crystal	symmetry	lab value	functional	result
CsNa₂Au₃Sb₂	R3̄m	-	HSE06	theoretical E_g (direct) 0.58 eV; theoretical band gap with SOC 0.24 eV; theoretical minimum direct band gap with spin-orbit coupling 0.24 eV
C₃₄H₃₂CoN₆O₆	P1̄	-	HSE06	theoretical E_g (direct) 2.24 eV
NaAuCl6	C2/m	-	HSE06	theoretical E_g (direct) 3.11 eV; theoretical band gap with SOC 3.06 eV; theoretical minimum direct band gap with spin-orbit coupling 3.12 eV
copper indium sulfide (CuInS₂)	Pna2₁	CuInS2 (chalcopyrite, I-42d): band gap = 1.5 eV; CuInS2 (phase not stated): band gap = 1.55 eV (single crystal, 4.2 K, free exciton A energy plus exciton binding energy, photoluminescence)	HSE06	theoretical E_g (direct) 1.22 eV; theoretical band gap with SOC 1.20 eV
half-Heusler ScAuSn	F-43m	-	HSE06	theoretical E_g (direct) 1.68 eV; theoretical band gap with SOC 0.16 eV; theoretical minimum direct band gap with spin-orbit coupling 1.57 eV
C₄H₆CuN₃	I4̄2d	-	HSE06	theoretical E_g (direct) 3.89 eV; theoretical band gap with SOC 3.67 eV
NaScPuBr6	P-31c	-	r2SCAN+rVV10	theoretical E_g (direct) 0.24 eV; theoretical band gap with SOC 0.13 eV
PdAu₃F₉	Cc	-	HSE06	theoretical E_g (direct) 0.62 eV; theoretical band gap with SOC 0.24 eV; theoretical minimum direct band gap with spin-orbit coupling 0.56 eV
K3BiTa2O9	P-3m1	-	HSE06	theoretical E_g (direct) 3.31 eV; theoretical band gap with SOC 3.02 eV; theoretical minimum direct band gap with spin-orbit coupling 3.35 eV
Ag2ZrTeO6	Fm-3m	-	HSE06	theoretical E_g (direct) 3.72 eV; theoretical band gap with SOC 3.37 eV; theoretical minimum direct band gap with spin-orbit coupling 3.71 eV
Na₂LiGaAs₂	Cmce	-	HSE06	theoretical E_g (direct) 1.50 eV; theoretical band gap with SOC 1.44 eV
Tl₂Cu₃RuF₁₂	C2/m	-	r2SCAN+U	theoretical E_g (direct) 0.77 eV; theoretical band gap with SOC 0.67 eV
LaBiO3	R3c	-	HSE06	theoretical E_g (direct) 4.50 eV; theoretical band gap with SOC 3.91 eV; theoretical minimum direct band gap with spin-orbit coupling 3.99 eV
Mg3ZnS4	P-43m	-	GW (G0W0 from r2SCAN)	theoretical E_g (direct) 4.94 eV; renormalisation factor Z at the valence-band maximum 0.78; Z factor at the conduction band edge 0.82; theoretical band gap with SOC 4.91 eV; theoretical minimum direct band gap with spin-orbit coupling 4.91 eV
RbMnRuCl₆	P312	-	r2SCAN+U+rVV10	theoretical E_g (direct) 0.51 eV
CaBi₂S₂F₄	I4/mmm	-	HSE06	theoretical E_g (direct) 2.95 eV; theoretical band gap with SOC 1.95 eV; theoretical minimum direct band gap with spin-orbit coupling 1.99 eV
K₂MnPo₂	Ibam	-	HSE06	theoretical E_g (direct) 2.45 eV; theoretical band gap with SOC 1.89 eV
Mg₂Te₂O₇	Cm	-	HSE06	theoretical E_g (direct) 4.72 eV; theoretical band gap with SOC 4.49 eV; theoretical minimum direct band gap with spin-orbit coupling 4.72 eV
strontium aluminum fluoride (SrAlF₅)	I4/m	-	r²SCAN	theoretical E_g (direct) 8.12 eV
CaMgS₂	R3̄m	-	HSE06	theoretical E_g (direct) 4.69 eV; theoretical band gap with SOC 3.79 eV
Ba₄VN₄	P1̄	-	HSE06	theoretical E_g (direct) 0.46 eV; theoretical band gap with SOC 0.36 eV; theoretical minimum direct band gap with spin-orbit coupling 0.47 eV
yttrium monobromide (YBr)	R3̄m	-	HSE06	theoretical E_g (direct) 1.20 eV
HgCd₂Te₃	Cmc2₁	-	HSE06	theoretical E_g (direct) 1.06 eV; theoretical band gap with SOC 0.76 eV; theoretical minimum direct band gap with spin-orbit coupling 0.76 eV
Tl₄GaBr₅	I4/mmm	-	HSE06	theoretical E_g (direct) 2.54 eV; theoretical band gap with SOC 2.33 eV; theoretical minimum direct band gap with spin-orbit coupling 2.33 eV